half-Heusler ScNiBi by r2SCAN meta-GGA (remark: without LO-TO splitting) -> top optical phonon 221 cm⁻¹
Co2AlO4 (Imma) by r²SCAN+U (remark: without LO-TO splitting) -> top optical phonon 748 cm⁻¹